Calculated properties

| Compound | Space group | Case | Functional | Result | experiment |
|---|---|---|---|---|---|
| Au2Bi3 | P63/mmc | - | r2SCAN | B0 76 GPa | - |
| SnZnCs2Te4 | I-42m, #121 | - | an optimally tuned hybrid with spin-orbit coupling | calculated energy gap 1.8 eV | - |
| FeSi-type ruthenium monosilicide | - | Al substitutional on Si | the study of a defect (r2SCAN, against HSE06's band edges) | defect formation energy (DFE) with EF at the center of the band gap, under defect-favoring growth conditions 0.54 eV | - |
| GaCd2AgSe4 | Cm, #8 | - | the study of doping limits (r2SCAN+rVV10, against HSE06's band edges) | EC − EF at the n-type doping limit 0.13 eV; VBM-referenced Fermi energy at the hole-doping limit 0.20 eV | - |
| PtFe7Se16 | R-3, #148 | - | r2SCAN | E_form -0.2 eV/atom | - |
| Mn7BeBa16I48 | P-1, #2 | - | r2SCAN+U+rVV10 | crystallographic density Dx 5.04 g cm⁻³; energy above the lowest-energy combination of other phases 18 meV/atom | - |
| (11-21) C40 titanium disilicide surface | P6222, #180 | - | PBEsol | specific surface energy 1.9 J/m² | - |
| BiGdO3 | R-3, #148 | - | r2SCAN | B0 75 GPa | - |
| Pb4Sn11WTe16 | I4/mmm | (20-1) surface | r2SCAN+rVV10 | specific surface energy 0.4 J/m² | - |
| Sn4NiDy | Cmmm, #65 | - | r2SCAN | rigidity modulus 38 GPa; modulus of elasticity 98 GPa | - |
| (112) Pd3Sr2Sb2As surface | Immm, #71 | - | r2SCAN | specific surface energy 0.8 J/m² | - |
| (103) Al2Ga2Ce surface | I4/mmm, #139 | - | r2SCAN | work function 4.0 eV | - |
| (10-10) V2Sc3Si3 surface | P63/mcm, #193 | - | r2SCAN | specific surface energy 1.7 J/m² | - |
| CuCo8Hf3 | Cmcm, #63 | - | r2SCAN | B0 180 GPa | - |
| (101) SnCdCu2Te4 surface | I-4, #82 | - | r2SCAN | specific surface energy 0.4 J/m² | - |
| Ta3ZrC4 | Cmmm, #65 | neutral C monovacancy, C-rich chemical potentials | r2SCAN | formation energy 0.7 eV | - |
| Zn2Pt3Mg3 | Immm, #71 | temperature: 1600 | PET-MAD, by classical dynamics at 300 K | linear CTE at room temperature (MD, universal potential) 18.9 ppm/K | - |
| zirconium trisulfide (ZrS3) | P21/m, #11 | - | HSE06+D3 | calculated energy gap 1.9 eV | optical gap = 2.08 eV (ZrSe3 type, single crystal, indirect exciton gap, E perpendicular to b, optical absorption) |
| iron(II) pyrophosphate (Fe2P2O7) | P-1, #2 | - | HSE06 | calculated energy gap 4.2 eV | - |
| Mn3Ge5Br16 | Cm, #8 | - | r2SCAN | V/N 32 Å³ per atom | - |
| (010) Hg4SiSe6 surface | Cc, #9 | - | r2SCAN+rVV10 | specific surface energy 0.3 J/m² | - |
| NO2NbF6 | Cmmm, #65 | - | evGW0 from r2SCAN | minimum direct band gap (evGW0) 9.58 eV | - |
| Sc5AsSe4 | Immm, #71 | - | r2SCAN+rVV10 | B0 91 GPa | - |
| Ta2AlO6 | Cmmm, #65 | - | r2SCAN | E_form -3.1 eV/atom | - |
| (100) BeSc3Si3 surface | Imm2, #44 | - | r2SCAN | work function 4.0 eV | - |
| CuMg2Gd | Cmcm, #63 | - | r2SCAN | E_form -0.1 eV/atom | - |
| Au2Pd3 | P21/m, #11 | - | r2SCAN | average energy of a set of vacancies 1.06 eV | - |
| Sr3GeO | Pnma | (121) surface | r2SCAN+rVV10 | specific surface energy 0.8 J/m² | - |
| SnRbF3 | R-3, #148 | - | vdW-DF-cx | calculated energy gap 4.0 eV | - |
| TaVW | P4/nmm | (110) surface | r2SCAN | specific surface energy 2.8 J/m² | - |
| CeMnSi2 | Cmcm | interstitial N | r2SCAN | interstitial nitrogen binding energy 0.36 eV; effective volume of one added nitrogen atom 3.9 Å3; change in total magnetic moment of the cell on adding one N atom 3.31 μB | - |
| LaBa2SbO6 | R-3, #148 | - | HSE06 | magnetization M 0.0 μ_B/atom | - |